First-principles data

AlHBr* → AlH* + Br* over the clean Al-terminated D023-ZrAl₃(110) surface / rev-vdW-DF2 / TS Al···Br distance (bond cleavage) 3.01 angstrom / rigid-slab imaginary frequency at the first-order saddle point, given as a positive number 51 cm-1 / net Bader charge of the adsorbate at the transition state -0.78 e / ZPE correction to the forward barrier -0.03 eV
single titanium adatom at the B-type step edge, with its triangular microfacet, on copper (111) / transition-state theory on PBEsol with r2SCAN+rVV10's prefactor (remark: the same calculation in r2SCAN+rVV10 missed its lab check on barriers; the prefactor is assumed, and may be tenfold off) / rate constant k(25 °C) per path for descent of the step by the exchange mechanism 7.8e+10 s⁻¹
amorphous phase of In-Ga-Zn-O with 1:2:1 cation stoichiometry, O atom (bonded to 2 Ga and 1 Zn at 1.82 to 1.96 Å), no defects, quench #5 / LAK on r2SCAN geometries (remark: such values missed their lab check; a learned potential made the glass; the sign means little, as η is near 1) / ¹⁷O quadrupolar coupling constant C_Q -4.01 MHz
GeSe in the amorphous state, one Ar atom, lowest-energy solute site in one amorphous cell, centred 2.75 Å from the nearest atom of the solute-free host, minimum solute–host separation r(Ar–Ge) = 3.24 Å / r2SCAN+rVV10 (remark: not checked against measurements; a learned potential made the glass) / ΔE_sol (free gas → dissolved state, negative if exothermic) 0.30 eV / ZPE correction to E_sol 0.02 eV
amorphous HfO₂ surface at a coverage of 6.7 F atoms per nm², Si atom (in Cl5Si2; bonded to 3 Cl and Si) of reacted Si2Cl6 (split into Cl5FSi2 (with F from the slab, on Hf) and Cl (on Hf)), surface coverage 0.84 nm⁻² / HSE06 ΔSCF on r2SCAN+rVV10 geometries (remark: its lab check passed, but had no case like this; one small patch, and a learned potential made the glass; the surface is metastable, as it has a lower form; other products may be lower) / Si 2p3/2 binding energy (referenced to the vacuum level of the adsorbate-free surface, calibrated to one measured line) 109.23 eV
SiH₂Cl₂* → SiHCl₂* + H* step on Si-terminated t-WSi₂(112) at a CH₃ precoverage of 4.8 nm⁻², in-plane cell area 1.24 nm² / harmonic transition-state theory on optB88-vdW//rev-vdW-DF2 (remark: the same calculation in rev-vdW-DF2 missed its lab check on clean surfaces' barriers; the surface itself rearranges; the saddle is mainly another motion than the bond's breaking) / decadic logarithm of the forward rate coefficient in s⁻¹ at 200 °C 1.6 / decadic logarithm of the forward rate coefficient in s⁻¹ at 300 °C 3.3 / decadic logarithm of the forward rate coefficient in s⁻¹ at 400 °C 4.5 / base-10 logarithm of the reaction probability per incident gas molecule at 300 °C, if not blocked by the layer -9.8
TiN(111), with a full layer of NH in the places of the next N, reaction N-H* + BCl3 → N-BCl2* + HCl (first ligand exchange), 0.93 nm² cell / RPBE//r2SCAN+rVV10 (remark: not checked against measurements) / E_rxn (separated products vs. separated reactants) -0.15 eV / ΔE_rxn from the separated reactants to the adsorbed products, prior to desorption -0.19 eV / energy needed to release the adsorbed product into the gas phase 0.03 eV
N-decorated Σ9 (114)[11̄0] symmetric tilt grain boundary in fcc Ir, interstitial solute, areal density 0.8 nm⁻² / LAK + Landauer transport (remark: the same calculation in r2SCAN missed its lab check on pure metals' clean boundaries; a lower structure may exist; may not be converged) / increase in resistance-area product over the clean boundary 0.002 fΩ m² / area-normalized resistance 0.571 fΩ m² / 1 − T̄ (T̄ = mean electron transmission probability) 53.5 % / area-normalized Landauer conductance 0.9362 ×10¹⁵ S/m²
SiF4 adsorbed on bare Ti(0001), coverage 0.84 per nm², intact / r2SCAN+rVV10 (remark: the slab's magnetism is unchecked; the slab's magnetism is probably much exaggerated; at best metastable, as a reacted form is lower in r2SCAN+rVV10) / energy cost of deforming the surface to its adsorbed geometry 0.18 eV / ΔE_def of the adsorbate 3.44 eV / adsorbate-slab interaction energy, excluding deformation energies -4.83 eV / E_ads,nl (nonlocal dispersion part of the adsorption energy) -0.26 eV / ZPE change on adsorption -0.03 eV / highest-frequency harmonic mode of the adsorbate 901 cm-1
cubic C (Fd3̄m), complex formed by N at a substitutional site and Sn at a substitutional site (N_C–Sn_C), lowest-energy configuration for each charge state / r²SCAN / donor level (+/0) above E_v 2.83 eV / pressure coefficient of the (+1/0) charge transition level with respect to the valence band edge 11 meV/GPa / d[E_C − ε(+1/0)]/dP -5 meV/GPa
hafnon (HfSiO₄), complex formed by B on the Si site and P on the Si site (B_Si–P_Si), charge 0, Cs symmetry, local vibrational mode: the highest of 6 / HSE06 at r2SCAN's lattice (remark: its lab check passed, but had no case like this; may lie within the host's longitudinal optical band) / mode frequency (harmonic) 1149 cm-1
amorphous phase of In-Ga-Zn-O with 1:4:1 cation stoichiometry, O atom (bonded to 1 In and 2 Ga; 2.50 Å from the defect) at interstitial H (charge -1; as H on metal; nearest metals Ga at 1.8 Å, In at 1.9 Å, Ga at 2.8 Å, Ga at 3.0 Å and Zn at 3.2 Å) / r²SCAN (remark: such values missed their lab check; a learned potential made the glass; usually not the lowest form at this charge) / ¹⁷O quadrupolar coupling constant C_Q 5.39 MHz / asymmetry parameter of the nuclear quadrupole interaction 0.08
second transition state in the aqueous cleavage of the Si-N bond of SiF₃-N(SiH₃)₂ (a cluster model of silicon nitride) by water, 4 further explicit waters, in pure water, associative path; at this point: H transfer / B3LYP-D4/C-PCM / length of the Si–N bond to the leaving group 1.742 angstrom / magnitude of the imaginary frequency ν‡ 502 cm-1
monoclinic ordered Sc₀.₁₂₅Al₀.₈₇₅N (Cm), Li on the Sc site (Li_Sc), ordered phase of the alloy / r2SCAN with HSE06 band edges (remark: the carriers may be the host's own; a charge may not be stable; the host's gap may be too narrow) / transition level (3+/0) above E_v 0.32 eV / transition level (3+/0) below E_c 5.03 eV
adsorbed Zn cluster of size n = 4 on an isolated MoS₂ monolayer with a 1/16 fraction of S vacancies in its top S plane, lowest-energy geometry found, no chemical reaction with the support / HSE06+D3(BJ)//r2SCAN+rVV10 (remark: the same calculation in r2SCAN+rVV10 missed its lab check; each separated part has a vacancy of its own) / energy gain per atom on clustering of isolated adatoms (positive if clustering is favourable) -0.48 eV / fragmentation energy, N → 2 + 2 atoms, both fragments adsorbed -1.01 eV
gas-phase reaction IrH(CO)₄ + HI → IrI(CO)₄ + H₂ / ωB97X-D3(BJ) / entropy change of the reaction at 298 K and 1 bar -29.5 J/(mol K) / vibrational zero-point term in Δ_rH -7.6 kJ mol⁻¹
Ga at the Cu(111)‖3C-SiC(111) coincidence interface, SiC being Si-terminated, 1 solute per 0.72 nm², 13:9 surface unit cell match, twist angle 13.9°, SiC strain -1.4% and -1.4% / r²SCAN (remark: this method missed its lab check; an idealized interface, with no sites tried inside the SiC; the conductor would break within itself first) / ΔW_sep per solute atom (Rice-Wang), solute on the Cu fracture surface, negative for embrittlement -0.42 eV / change in work of separation per area for cleavage that leaves the solute on copper -0.09 J/m²
gaseous CoBr(CO), name: bromo(carbonyl)cobalt / binary-encounter-Bethe (BEB) theory on G0W0 levels//ωB97X-D3(BJ) (remark: not checked against measurements) / electron-impact ionization rate constant (Maxwellian EEDF, T_e = 2 eV) 4.1e-16 m³/s / electron-impact ionization rate constant (Maxwellian EEDF, T_e = 3 eV) 2.9e-15 m³/s / electron-impact ionization rate constant (Maxwellian EEDF, T_e = 5 eV) 1.6e-14 m³/s / electron-impact ionization rate constant (Maxwellian EEDF, T_e = 10 eV) 7.6e-14 m³/s
post-reaction complex for the gas-phase ligand metathesis CoCl₂ + Al(C₂H₅)₃ → Co(C₂H₅)Cl + Al(C₂H₅)₂Cl, multiplicity = 4 / r2SCAN-D4//ωB97X-D3(BJ) (remark: not checked against measurements) / enthalpy at 298 K with respect to the infinitely separated reactants -176.2 kJ mol⁻¹
(CH₃)₃CNH₂* dissociation into CH₃C(CH₂)(CH₃)NH₂* + H* on the Rh(111) surface at an acac coverage of 1.9 nm⁻², 1.57 nm² cell, acac: acetylacetonate / r2SCAN+rVV10//rev-vdW-DF2 (remark: the same calculation in rev-vdW-DF2 missed its lab check on clean surfaces' barriers; the slab's lower magnetic state isn't used; the clean surface's cell may differ in width) / ΔΔE_TS (covered − clean, each vs. gas phase) 0.10 eV
single rhodium adatom at the B-type step edge, with its triangular microfacet, on silver (111) / PBEsol (remark: the adatom is metastable, as it's lower once it enters or rearranges the surface) / total-energy difference, adatom at the base of the step minus adatom on the terrace -1.051 eV
GaAs(110)-supported Sn_5 cluster (bare support), lowest-energy geometry found, no chemical reaction with the support / PBEsol (remark: the same calculation in r2SCAN+rVV10 missed its lab check; the flat form isn't level) / energy gain per atom on clustering of isolated adatoms (positive if clustering is favourable) 0.40 eV / detachment energy of one atom to an isolated adatom 0.69 eV / fragmentation energy, N → 3 + 2 atoms, both fragments adsorbed 0.99 eV
InP, complex formed by a P-on-In antisite defect and a P-on-In antisite defect (P_In–P_In), charge +2, atom: In with 4 P at 2.53 to 2.65 Å, 4.1 Å from the defect / r2SCAN ΔSCF (remark: such values missed their lab check, which had only other elements; one k-point can split like atoms by about 0.3 eV) / In 3d core-level shift relative to the perfect crystal 0.71 eV / initial-state contribution to the In 3d core-level shift relative to the perfect crystal 0.73 eV / final-state contribution to the In 3d core-level shift relative to the perfect crystal -0.02 eV
amorphous In-Ga-Zn oxide (In:Ga:Zn = 1:1:4), Zn atom (bonded to 3 O and 1 H; to 4 O without the defect; 1.81 Å from the defect) (the higher in coupling of 2 such) at an O vacancy holding one H (charge +1; as H on metal; the missing O was bonded to 1 In and 3 Zn; nearest metals Zn at 1.8 Å, Zn at 1.8 Å, Zn at 2.0 Å, In at 2.4 Å and Ga at 3.6 Å) / r²SCAN (remark: such values missed their lab check; a learned potential made the glass) / zinc-67 quadrupolar coupling C_Q -31.4 MHz / asymmetry parameter of the nuclear quadrupole interaction 0.60
AlN, complex formed by Li on the Al site and a N vacancy defect (Li_Al–Vac_N), charge -2, spin 1/2, about Cs symmetry, nucleus: Al with 3 N at 1.92 to 1.96 Å, 2.99 Å from the atom with the most spin, mean of 2 alike / r2SCAN on HSE06 geometries (remark: the sign means little, as η is near 1) / ²⁷Al C_Q -4.79 MHz
AlH(CH3)2 adsorbed on Al-terminated RuAl(100) precovered with 1.9 dmbd per nm², 1.61 nm² cell, dmbd: 2,3-dimethylbutadiene / rev-vdW-DF2 (remark: this method missed its lab check on clean surfaces) / surface binding energy of the adsorbate, E_b (negative if bound) -1.77 eV
trigonal V₂N (P3̄1m), interstitial C diffusion, along the migration path, C displaces a host N atom and occupies its site / PBEsol on rescaled r2SCAN geometries (remark: not checked against measurements; the lowest interstitial has a host atom off its site, which may take a high barrier to reach; in the undisturbed crystal it would dissolve less, bind to vacancies more strongly and perhaps move faster) / migration barrier for 3D diffusion without ZPE correction 2.82 eV / E_m for 3D diffusion (incl. r2SCAN ZPE) 2.78 eV
orthorhombic NiSi (Pnma), interstitial B diffusion / PBEsol on rescaled r2SCAN geometries (remark: not checked against measurements; one hop wasn't confirmed by a DFT saddle, so a barrier may be higher) / activation energy for migration in the (001) plane neglecting zero-point energy 1.18 eV / migration energy E_m within the (001) plane including r2SCAN ZPE 1.16 eV
an intermediate of the gas-phase addition Mo((CH3)3CN)2(N(CH3)2)2 + BH3 → MoH(BH2NC(CH3)3)((CH3)3CN)(N(CH3)2)2, singlet, with both the old and the new bonds / ωB97X-D3(BJ) / entropy difference ΔS vs. free reactants (298 K, 1 bar) -188.0 J/(mol K) / Mo–B bond length (additional bond between the reactants) 2.54 angstrom / Mayer bond order (MBO) of the additional Mo–B bond linking the reactants 0.13 / Hirshfeld group charge Q of the atoms originating from the first reactant 0.35 e
cubic HfN (Fm3̄m), freestanding [100]-oriented nanowire, 1.02 nm in diameter,, 32-atom Hf₁₆N₁₆ repeat unit, axial transport at 300 K / RPBE on rescaled r2SCAN geometries (remark: not checked against measurements) / ballistic conductance at -0.2 eV relative to the Fermi level 9.10 G₀ / ballistic conductance at -0.1 eV relative to the Fermi level 9.18 G₀ / ballistic conductance at +0.1 eV relative to the Fermi level 11.0 G₀ / ballistic conductance at +0.2 eV relative to the Fermi level 12.1 G₀
interstitial O in amorphous Ga-Zn-O with an Ga/Zn atomic ratio of 2/1, at a site where it rests at charge 0 as a peroxide ion, with O bonded to Ga at 1.90 Å, and O bonded to Zn at 2.05 Å, Zn at 2.08 Å, Ga at 2.19 Å, Fermi level at the conduction band minimum, against ½O2 / r²SCAN (remark: a learned potential made the glass; not checked against measurements, and a related check on crystals missed; a single hole may be bound too weakly; one site in one model; includes a lasting rearrangement of the glass) / formation energy of the defect in the -1 charge state -0.38 eV
amorphous Ga-Zn-O with Ga:Zn = 1:5, O atom (bonded to 5 Zn at 1.99 to 2.34 Å), no defects, quench #5 / LAK on r2SCAN geometries (remark: such values missed their lab check; a learned potential made the glass) / ¹⁷O quadrupolar coupling constant C_Q -1.17 MHz